Calculated properties

Sc- and V-codoped o-HfO2 (Pca2₁), Sc at 9.38% and V at 9.38% of the cation sublattice, relaxed lattice parameters and positions (zero stress), one Hf26Sc3V3O64 SQS, no configurational averaging by r²SCAN+rVV10 → density ρ 9.375 g/cc, effective polar optical phonon frequency 266 cm^-1
bcc W Σ3 (111)[1-10] symmetric tilt GB with S at the boundary, interstitial solute, N/A = 2.87 nm⁻² by r²SCAN + Landauer transport (remark: this method missed its lab check on pure metals' clean boundaries; the functionals differ widely on the added resistance; may not be converged) → increase in resistance-area product over the clean boundary -0.14 fΩ m², specific resistance 1.33 fΩ m², electron reflection coefficient R (mean) 52.9 %, Landauer–Büttiker conductance per unit area 0.3977 ×10¹⁵ S/m²
β-Ga2O3 [C2/m], Li incorporated on the Ga sublattice neighboring Fe incorporated on the Ga sublattice, charge -2, spin 5/2, on the Ga site with 6 O at a mean 2.00 Å and the Ga site with 6 O at a mean 2.00 Å, about C1 symmetry, nucleus: O with 2 Ga at 1.81 to 1.93 Å, 1 Fe at 2.01 Å and 1 Li at 2.28 Å, 2.01 Å from the atom with the most spin by DD-PBE0 on HSE06 geometries → isotropic hyperfine parameter a for ¹⁷O -13.1 MHz, ¹⁷O dipolar hyperfine coupling T (A∥ = a_iso + 2T) -2.51 MHz, e²qQ/h for ¹⁷O 4.39 MHz, ∫(ρ↑ − ρ↓) dV over the atom's Voronoi cell 0.102 electrons
decomposition of chemisorbed or physisorbed TiCl3 to surface-bound TiCl2 and Cl on Si/Ti-terminated Ti5Si3(0001) by harmonic transition-state theory on rev-vdW-DF2 (remark: this method missed its lab check on barriers; the program warned about an electronic state) → log10 k_f(200 °C) in s⁻¹ 8.7, log10 k_f(300 °C) in s⁻¹ 9.4, log10 k_f(400 °C) in s⁻¹ 9.8, log₁₀(k_−1/s⁻¹), reverse step, per site with θ = 1 for each reacting adsorbate, T = 300 °C 4.8
Si0.5Ge0.5(100)-(2×1), with one Cl on each dimer atom, etch step (*Si)2(*SiCl)GeCl + Cl(g) → (*Si)(*SiCl)GeCl2 + *Si• (Cl• breaking the Ge-Si back bond, from the Ge side), at a site where one Ge atom starts bonded to Cl at 2.16, Si at 2.40, Si at 2.41, Si at 2.46 Å, 1.22 nm² cell by r²SCAN+rVV10 (remark: one random arrangement of the alloy; without the halogen atom's spin-orbit coupling) → ZPVE correction to the adsorption energy before reaction 0.01 eV
gaseous Mg(SMe)2, name: bis(methanethiolato)magnesium by binary-encounter-Bethe (BEB) theory on G0W0 levels//ωB97X-D3(BJ) (remark: not checked against measurements) → incident electron energy at maximum ionization cross section 60 eV
bare TiN(100) surface, surface Ti atom (bonded to 5 N, and to Si of the adsorbate; 0.1 Å below the adsorbate-free surface's top heavy atom; one of 2 alike) beside the adsorbed product of the step SiCl3* → SiCl2* + Cl* (earlier: Si2Cl6 dissociates at its bond to SiCl3; SiCl3 = trichlorosilyl), coverage 0.86 × 10¹⁴ cm⁻² by RPBE ΔSCF on r²SCAN+rVV10 geometries (remark: its lab check passed, but had no case like this; the program warned about the relaxation's electronic state; the product may have lower forms) → ΔBE(Ti 2p3/2) vs. the substrate peak -0.10 eV
the gas-phase ligand exchange NbCl5 + Ga(CH3)3 → Nb(CH3)Cl4 + Ga(CH3)2Cl by ωB97X-D3(BJ) → Nb-C distance (new bond, first product) 2.14 Å, first-product Mayer bond order for the newly created Nb–C bond 1.13, charge on Nb in the first product from Hirshfeld population analysis 0.75 e, r_Ga–Cl (new bond in product 2) 2.17 Å, Ga-Cl Mayer BO (bond formed, product 2) 1.04, Hirshfeld charge on Ga in the second product 0.53 e